Q: What does r2SCAN+rVV10 give for a Pca2_1 HfO2(001) ferroelectric capacitor with Si-terminated WSi2(001) electrodes under short-circuit boundary conditions (8 cation planes thick, tetragonal WSi2 strained to fit the film, abrupt single-domain model, polarization counted from cubic fluorite, polarized from bottom to top, with one O moved from the film's outermost layer into the electrode at the top interface, one per 52 Å², neutral cell, planes counted from the interface that the polarization points away from) (remark: not checked against measurements)?
A: The cation–anion polar displacement along the film normal in cation plane 2 is 0.29 angstrom, the cation–anion polar displacement along the film normal in cation plane 3 is 0.29 angstrom, the cation–anion polar displacement along the film normal in cation plane 4 is 0.30 angstrom, the cation–anion polar displacement along the film normal in cation plane 5 is 0.30 angstrom, the cation–anion polar displacement along the film normal in cation plane 6 is 0.31 angstrom and the cation–anion polar displacement along the film normal in cation plane 7 is 0.31 angstrom.

Task: estimate the RPBE//r2SCAN+rVV10 result for the reaction O-H* + InCp → O-In* + CpH (first ligand exchange) on hydroxylated monoclinic HfO2(-111), with 2.3 terminal OH and 2.3 bridging OH per nm² (1.31 nm² cell) (remark: r2SCAN+rVV10 missed its lab check on barriers; other bonds change too).
Answer: activation energy from the adsorbed state 0.79 eV, energy of the activated complex with the isolated reactants taken as zero 1.12 eV, backward activation energy from the adsorbed product complex 0.67 eV and overall barrier for reaction and desorption, taken as the largest uphill energy difference from any earlier to any later state 1.12 eV

Q: What does rev-vdW-DF2 give for Ir(C2H4)2Cp adsorbed on Ir(211) (remark: an adsorbate's ring lies on the surface, and has nearly left its metal; some starts fell apart, so it may be short-lived)?
A: The shortest adsorbate-to-substrate H–Ir bond distance is 1.96 angstrom.

Task: estimate the HSE06 ΔSCF on r2SCAN+rVV10 geometries result for a Si atom (in H2ISi; bonded to 2 H and I, and to F of the surface) of reacted SiH2I2 (split into FH2ISi (with F from the slab, with no bond to the surface) and I (on Ti)) on fluorinated anatase TiO2 (101) with 5.2 terminal F per nm² plus 5.2 bridging F per nm² (coverage = 0.86/nm2) (remark: its lab check passed, but had no case like this; other products may be lower).
Answer: BE(Si 2p3/2) relative to E_vac of the surface prior to adsorption (single-line experimental calibration) 108.18 eV

Q: What does LAK on r2SCAN geometries give for an O atom (bonded to 4 In; 2.80 Å from the defect) at an O vacancy holding two H (charge 0; as two H on metals; the missing O was bonded to 2 In and 1 Ga; nearest metals In at 1.8 Å, In at 2.1 Å, Ga at 2.9 Å, In at 3.2 Å and In at 3.5 Å) in amorphous multicomponent oxide with In, Ga and Zn cations in a mole ratio of 10:1:1 (remark: such values missed their lab check; a learned potential made the glass)?
A: The ¹⁷O QCC (C_Q) is 3.12 MHz.

Task: estimate the r2SCAN+rVV10 result for wurtzite ZnO with 25% Li and 25% Ga on the cation sublattice (no applied stress, one quasirandom Zn24Li12Ga12O48 supercell, lowest-energy route found for polarity inversion of 48 f.u., path unconstrained) (remark: not checked against measurements).
Answer: polarization reversal barrier 46.9 meV per formula unit

Task: estimate the TASK on r2SCAN geometries result for the F-43m phase of AlAs with Ge-for-Al substitution at 6.25% of the Al positions (doping level 1.4×10²¹ cm⁻³) (neutral dopants on a regular lattice, r2SCAN cell of the dopant-free crystal, SOC off) (remark: not checked against measurements; one dopant per cell can't show mixed charge states).
Answer: number of free carriers per dopant atom in the host bands 0.00

Q: What does HISS give for an N vacancy near the Si3N4/polar-GaN interfaces (1.4 Å into the GaN from interface 1, the Ga face, (0001), of GaN against Si3N4, at a site bonded to 4 Ga, Fermi level at the VBM of GaN, against N2 molecules) (remark: one site in one model; a lower state of another sort isn't counted; not checked against measurements)?
A: The E_f (q = -1) is 8.11 eV.

Task: estimate the transition-state theory with Eckart tunneling on ωB97M-V//ωB97X-D3(BJ) result for the gas-phase formation of WOClF3 and BCl2F from WOF4 and BCl3 via ligand exchange (remark: not checked against measurements).
Answer: log₁₀ of the rate coefficient in cm³ molecule⁻¹ s⁻¹ at 100 °C in the high-pressure limit -17.1, log₁₀ of the rate coefficient in cm³ molecule⁻¹ s⁻¹ at 200 °C in the high-pressure limit -16.5, log₁₀ of the rate coefficient in cm³ molecule⁻¹ s⁻¹ at 300 °C in the high-pressure limit -16.2 and log₁₀ of the rate coefficient in cm³ molecule⁻¹ s⁻¹ at 400 °C in the high-pressure limit -15.9

Task: estimate the HSE06 result for Sb on Ga's site in zinc-blende GaP [F-43m] (charge -1, spin 1/2, about C3v symmetry, nucleus: Ga with 4 P at 2.35 to 2.37 Å, 3.29 Å from the atom with the most spin, mean of 3 alike).
Answer: site spin magnetisation (Voronoi-cell integration) 0.018 electrons, spin-up minus spin-down s occupation in the atom's PAW sphere -0.002 electrons, p contribution to the site's PAW-sphere spin magnetisation -0.002 electrons and d contribution to the site's PAW-sphere spin magnetisation 0.009 electrons

Q: What does r²SCAN give for an O atom (bonded to 1 In and 3 Zn; 3.76 Å from the defect) (the higher in coupling of 2 such) at an O vacancy (charge 0; the missing O was bonded to 1 In and 3 Zn; nearest metals Zn at 1.7 Å, In at 2.4 Å, Zn at 2.4 Å, Zn at 2.7 Å and Zn at 3.0 Å) in amorphous In-Zn-O with In:Zn = 1:2 (remark: such values missed their lab check; a learned potential made the glass)?
A: The ¹⁷O QCC (C_Q) is 2.79 MHz and the asymmetry parameter of the nuclear quadrupole interaction is 0.59.

Q: What does B2GP-PLYP-D3(BJ)//ωB97X-D3(BJ) give for the gas-phase dissociative electron attachment e⁻ + ScCl2(OtBu) → ScCl(OtBu)⁻ + Cl (remark: not checked against measurements)?
A: The thermodynamic threshold (T = 0 K) is 4.30 eV.

Task: estimate the RPBE//r2SCAN+rVV10 result for the reaction O(g) → O(surface) on bare RuAl(110) following oxygen adsorption, 4.0 × 10¹⁴ cm⁻² O added (surface area of 1.00 nm² per cell) (remark: r2SCAN+rVV10 missed its lab check; a rebuilt layer, which a real surface needn't reach; r2SCAN+rVV10's magnetism here may be an artefact).
Answer: cumulative average reaction energy up to this coverage, starting from zero -6.06 eV

Q: What does r2SCAN+rVV10 give for a shorted capacitor of polar (Pca21) HfO2 (111) between Ru(0001) electrodes (6 cation planes thick, hcp Ru strained to fit the film, abrupt single-domain model, polarization counted from cubic fluorite, with 1/2 F added for each outermost cation at its top interface) (remark: not checked against measurements; such voltages were far off in lab checks, mostly with the wrong sign)?
A: The Vbi at D = 0 (top electron barrier minus bottom) is 0.16 V.

Q: What does GGA-PBEsol give for interstitial Pd in diamond cubic Si [Fd-3m] (neutral) (remark: rough, as an atom is too loosely held to be harmonic)?
A: The stretching force constant between palladium and each of its 4 nearest silicon atoms is 4.2 eV/Å² and the Pd–Si stretching force constant for the 5th to 10th nearest Si atoms is 0.9 eV/Å².

Q: What does r²SCAN give for Mg+Zr co-substituted rocksalt Al0.75Sc0.25N (cation-site fractions: 8.33% Mg, 8.33% Zr) (σ = 0, single SQS configuration, Al28Sc12Zr4Mg4N48) (remark: not checked against measurements)?
A: The a-axis lattice parameter is 4.257 angstrom.